First-principles data

Task: estimate the HSE06 result for AuSnSb [P213].
Answer: shear modulus (Hill average) 24.05 GPa, Young's modulus (Hill average) 65.54 GPa, elastic constant C11 137.2 GPa, elastic constant C12 50.33 GPa, elastic constant C44 15.83 GPa and Poisson's ratio (Hill average) 0.362

Q: What does MACE-MPA-0 (machine-learned potential) give for Sr3Zn2O5 [Immm, #71]?
A: The shear modulus (Hill average) is 49.83 GPa, the Young's modulus (Hill average) is 127.6 GPa, the highest zone-centre vibration of the computed cell is 492.0 cm⁻¹, the Poisson's ratio (Hill average) is 0.281, the longitudinal speed of sound in a polycrystal is 5.547 km/s and the transverse speed of sound in a polycrystal is 3.063 km/s.

Q: What does PBEsol give for AgCuHgGeSe4 [I-4, #82]?
A: The shear modulus (Hill average) is 18.53 GPa, the Young's modulus (Hill average) is 50.50 GPa, the elastic constant C11 is 78.30 GPa, the elastic constant C12 is 54.44 GPa, the elastic constant C13 is 53.73 GPa and the elastic constant C33 is 70.84 GPa.

Q: What does PET-OMat-S (machine-learned potential) give for MoRuNi2 [I4/mmm, #139]?
A: The shear modulus (Hill average) is 109.5 GPa, the Young's modulus (Hill average) is 284.4 GPa, the elastic constant C11 is 341.8 GPa, the elastic constant C12 is 205.6 GPa, the elastic constant C13 is 173.1 GPa and the elastic constant C33 is 331.7 GPa.

Q: What does MACE-MPA-0 (machine-learned potential) give for Ti3Mo2 [R-3m, #166]?
A: The shear modulus (Hill average) is 50.79 GPa, the Young's modulus (Hill average) is 136.7 GPa, the elastic constant C11 is 221.4 GPa, the elastic constant C12 is 112.8 GPa, the elastic constant C13 is 109.5 GPa and the elastic constant C33 is 222.4 GPa.

Q: What does MACE-MPA-0 (machine-learned potential) give for IrRh5Si4 [C2/m, #12]?
A: The shear modulus (Hill average) is 90.54 GPa, the Young's modulus (Hill average) is 238.2 GPa, the highest zone-centre vibration of the computed cell is 403.3 cm⁻¹, the energy of mixing from Ir3Si2 and Rh3Si2 in the P-3m1 structure is 2.209 meV/atom, the Poisson's ratio (Hill average) is 0.315 and the longitudinal speed of sound in a polycrystal is 5.914 km/s.

Q: What does MACE-MPA-0 (machine-learned potential) give for Ca3ZnO [Pm-3m]?
A: The shear modulus (Hill average) is 26.88 GPa, the Young's modulus (Hill average) is 67.14 GPa, the elastic constant C11 is 66.05 GPa, the elastic constant C12 is 33.84 GPa, the elastic constant C44 is 37.89 GPa and the Poisson's ratio (Hill average) is 0.249.

Task: estimate the SevenNet-0 (machine-learned potential) result for Gd5In [P4/mmm].
Answer: shear modulus (Hill average) 6.78 GPa, Young's modulus (Hill average) 19.23 GPa, elastic constant C11 45.89 GPa, elastic constant C12 36.36 GPa, elastic constant C13 35.24 GPa and elastic constant C33 43.81 GPa

Q: What does SevenNet-0 (machine-learned potential) give for ordered Mg0.5Hg0.5Te [Cm, #8]?
A: The shear modulus (Hill average) is 11.06 GPa, the Young's modulus (Hill average) is 30.04 GPa, the highest zone-centre vibration of the computed cell is 243.6 cm⁻¹, the Poisson's ratio (Hill average) is 0.359, the longitudinal speed of sound in a polycrystal is 2.998 km/s and the transverse speed of sound in a polycrystal is 1.408 km/s.

Q: What does SevenNet-0 (machine-learned potential) give for WIn2SbO8 [Cmmm]?
A: The shear modulus (Hill average) is 68.04 GPa, the Young's modulus (Hill average) is 180.9 GPa, the Poisson's ratio (Hill average) is 0.330, the longitudinal speed of sound in a polycrystal is 6.093 km/s, the transverse speed of sound in a polycrystal is 3.072 km/s and the elastic Debye temperature is 439.2 K.

Task: estimate the PET-OMat-S (machine-learned potential) result for ZnHg2SeTe2 [P3m1, #156].
Answer: shear modulus (Hill average) 14.56 GPa, Young's modulus (Hill average) 38.77 GPa, elastic constant C11 61.09 GPa, elastic constant C12 27.85 GPa, elastic constant C13 24.66 GPa and elastic constant C33 68.31 GPa

Q: What does PET-MAD-S 1.6 (machine-learned potential) give for ScIn2AlN4 [R-3m, #166]?
A: The shear modulus (Hill average) is 118.6 GPa, the Young's modulus (Hill average) is 300.4 GPa, the elastic constant C11 is 390.1 GPa, the elastic constant C12 is 150.0 GPa, the elastic constant C13 is 102.5 GPa and the elastic constant C33 is 438.2 GPa.